Task: estimate the r2SCAN meta-GGA result for Y2Pt8P in Amm2.
Answer: theoretical band gap with spin-orbit coupling 0.00 eV

Task: estimate the r2SCAN meta-GGA result for ScRhPdSb in F-43m.
Answer: electrons per atom (filled shells, Sb 5s) 1.5, band centre from the Fermi level (filled shells, Sb 5s) -10.75 eV, electrons per atom (filled shells, Sb 5p) 3.5 and band centre from the Fermi level (filled shells, Sb 5p) -4.43 eV

Q: What does r²SCAN+rVV10 give for C14H20N6NiS4 in P-1?
A: The electrons per atom (filled shells, Ni 3d) is 8.7, the band centre from the valence band top (filled shells, Ni 3d) is -1.94 eV, the electrons per atom (filled shells, C 2p) is 2.6, the band centre from the valence band top (filled shells, C 2p) is -6.47 eV, the electrons per atom (filled shells, N 2p) is 3.2 and the band centre from the valence band top (filled shells, N 2p) is -5.56 eV.

Q: What does r²SCAN+rVV10 give for KZnAs in P-6m2?
A: The nearest neighbours (Zn–As) is 2.42 Å and the nearest neighbours (K–Zn) is 3.52 Å.

Q: What does r2SCAN meta-GGA give for MnPd6Sb2 in C2/m?
A: The states at the Fermi level per eV per atom of its element (Mn 3d) is 0.19, the states at the Fermi level per eV per atom of its element (Pd 4d) is 0.29, the states at the Fermi level per eV per atom of its element (Sb 5s) is 0.11 and the states at the Fermi level per eV per atom of its element (Sb 5p) is 0.44.

Q: What does r2SCAN meta-GGA give for FrRbTeF6 in P3?
A: The distance to the next valence band is 1.86 eV.

Q: What does r²SCAN+rVV10 shifted to the HSE06 gap give for RbKAgCl3 in P2_1/m?
A: The refractive index at long wavelengths is 1.63, the electronic permittivity is 2.65, the refractive index at 589 nm is 1.65, the birefringence at long wavelengths is 0.017, the birefringence at 589 nm is 0.020 and the Abbe number is 37.

Q: What does r2SCAN meta-GGA give for AgCuO2 in C2/m?
A: The permittivity at 633 nm (ε1) is 1.7 and the permittivity at 633 nm (ε2) is 8.1.

Q: What does r2SCAN meta-GGA give for Cs7O in P-6m2?
A: The elastic constant (C11) is 3.1 GPa, the elastic constant (C12) is 1.5 GPa, the elastic constant (C13) is 1.4 GPa, the elastic constant (C33) is 3.2 GPa and the elastic constant (C44) is 0.7 GPa.

Task: estimate the r2SCAN meta-GGA result for FePd4Cu3 in C2/m.
Answer: electrons per atom (filled shells, Fe 3d) 6.4, band centre from the Fermi level (filled shells, Fe 3d) -3.74 eV, electrons per atom (filled shells, Pd 4d) 9.4, band centre from the Fermi level (filled shells, Pd 4d) -3.05 eV, electrons per atom (filled shells, Cu 3d) 9.8 and band centre from the Fermi level (filled shells, Cu 3d) -2.48 eV

Q: What does HSE06 hybrid DFT give for Li3Mn2Cl8 in C2/m?
A: The sizes of the largest moments within atomic spheres (Mn) is 4.15 μB.

Task: estimate the r2SCAN meta-GGA result for LaInGaSn in Pmmm.
Answer: plasma frequency 6.06 eV, rms Fermi velocity 9.13 ×10⁵ m/s, resistivity times mean free path 13.1 ×10⁻¹⁶ Ω m², lowest plasma frequency 5.65 eV, highest plasma frequency 6.54 eV and resistivity times mean free path along best axis 11.7 ×10⁻¹⁶ Ω m²

Q: What does r²SCAN+rVV10 give for BaSb2Cl12 in P1?
A: The nearest neighbours (Sb–Cl) is 2.32 Å and the nearest neighbours (Ba–Cl) is 3.09 Å.

Q: What does r2SCAN meta-GGA give for CBTS in C2?
A: The formation energy is -0.9 eV/atom.

Q: What does r2SCAN meta-GGA give for La2Co4GaAl in P-3m1?
A: The width of hyperbolic range is 0.00 eV and the mean interband ε2 from 800 to 2500 nm is 34.

Task: estimate the r2SCAN meta-GGA result for LaY4Au5 in P4/mmm.
Answer: interband ε2 (3 eV) 6.0 and interband ε2 (5 eV) 7.3

Task: estimate the r2SCAN meta-GGA result for Cu6Au5In in Cmmm.
Answer: interband ε2 (3 eV) 8.0 and interband ε2 (5 eV) 5.1

Q: What does r2SCAN meta-GGA give for YRh2Zn4 in P4_2/mnm?
A: The states at the Fermi level per eV per atom of its element (Y 4d) is 0.55, the states at the Fermi level per eV per atom of its element (Rh 4d) is 0.42 and the states at the Fermi level per eV per atom of its element (Zn 3d) is 0.012.

Q: What does r2SCAN meta-GGA give for Ca2Rh5GaGe2 in P4/mbm?
A: The resistivity times mean free path along worst axis is 52.6 ×10⁻¹⁶ Ω m².

Q: What does r2SCAN meta-GGA give for V6Mo in C2/m?
A: The log moment slope with log volume is 22.9 and the hydrostatic bulk modulus is 150 GPa.

Q: What does r2SCAN meta-GGA give for MgTi3N4 in Cmmm?
A: The mean Bader basin volume (Mg) is 4.3 Å³, the mean Bader basin volume (Ti) is 7.6 Å³ and the mean Bader basin volume (N) is 12.3 Å³.

Q: What does r2SCAN meta-GGA give for SmMnSi in P4/nmm (remark: 4f moments left out)?
A: The log moment slope with log volume is 0.55 and the hydrostatic bulk modulus is 80.6 GPa.

Q: What does HSE06 with spin–orbit coupling give for stannite Cu2HgGeTe4?
A: The electron mass in the lightest direction is 0.17 m_e, the electron mass in the heaviest direction is 0.19 m_e, the electron density of states mass is 0.25 m_e, the effective density of conduction states at 300 K is 3.2e+18 per cm³, the hole mass is 0.38 m_e and the hole mass in the lightest direction is 0.34 m_e.

Q: What does r2SCAN meta-GGA give for Ca2Ag2Si in Immm?
A: The colour CIELAB (L*) is 82, the colour CIELAB (a*) is -1, the colour CIELAB (b*) is 5 and the colour CIELAB (C*) is 5.

Q: What does r²SCAN+rVV10 give for Ba7Bi4O in C2/m?
A: The elastic constant (C44) is 18.2 GPa, the elastic constant (C55) is 10.1 GPa, the elastic constant (C66) is 9.7 GPa, the elastic constant (C15) is 5.9 GPa, the elastic constant (C25) is 0.3 GPa and the elastic constant (C35) is 1.9 GPa.

Q: What does r²SCAN+rVV10 give for K3Pm2TbSe6 in C2/m?
A: The volume is 30 Å³/atom.

Q: What does HSE06 hybrid DFT give for KBeScSe3 in Cmcm?
A: The theoretical least direct gap is 2.61 eV and the theoretical band gap with spin-orbit coupling is 2.44 eV.

Q: What does r²SCAN+U give for LiNpClF4 in C2/m?
A: The field gradient Vzz (Li) is 0.104 ×10²¹ V/m², the field gradient's asymmetry (Li) is 0.66, the quadrupole coupling size (Li) is 0.100 MHz, the highest NQR line (Li) is 0.054 MHz, the field gradient Vzz (Cl) is 4.88 ×10²¹ V/m² and the field gradient's asymmetry (Cl) is 0.56.

Task: estimate the r2SCAN meta-GGA result for FeRh5Ga6 in Immm.
Answer: plasma frequency 3.27 eV, rms Fermi velocity 5.06 ×10⁵ m/s, resistivity times mean free path 25.1 ×10⁻¹⁶ Ω m², lowest plasma frequency 3.03 eV, highest plasma frequency 3.55 eV and resistivity times mean free path along best axis 21.9 ×10⁻¹⁶ Ω m²

Task: estimate the r2SCAN meta-GGA result for HfCo4Sn in F-43m.
Answer: formation energy -0.2 eV/atom

Q: What does r2SCAN meta-GGA give for V2NiRu in P4/mmm?
A: The log moment slope with log volume is 9.70 and the hydrostatic bulk modulus is 215 GPa.

Q: What does r2SCAN meta-GGA give for Ac2AgPuO8 in P-1?
A: The electrons per atom (filled shells, Ag 4d) is 9.0, the band centre from the valence band top (filled shells, Ag 4d) is -3.96 eV, the electrons per atom (filled shells, Ac 6d) is 1.0, the band centre from the valence band top (filled shells, Ac 6d) is -2.38 eV, the electrons per atom (filled shells, Ac 5f) is 0.4 and the band centre from the valence band top (filled shells, Ac 5f) is -1.80 eV.